[r2SCAN meta-GGA] niobium metal in Im-3m, #229, substitutional Pt impurity (PtNb): relaxation volume in a 216-site supercell = -4.7 Å3, distance from the point-defect atom to the closest niobium atom = 2.86 Å, Bader charge of the Pt defect atom = -1.88 e
[r2SCAN+rVV10] Sb_5 cluster adsorbed on Ru(0001), most favorable adsorption geometry found, cluster unreacted with the surface (remark: this method missed its lab check): Eb/n relative to isolated adatoms (positive = attractive) = 0.00 eV, cohesive energy per atom of the adsorbed cluster, including its bonding to the surface, vs. free atoms (positive = bound) = 4.71 eV, energy required to break up into separate 3- and 2-atom clusters on the surface = -0.16 eV